Co2CuPdTe6(0001) surface [P-31m], sites: 1
functional: RPA, on RPBE's structures
ΔE_ads of CH3 at the RPA level: 0.84 eV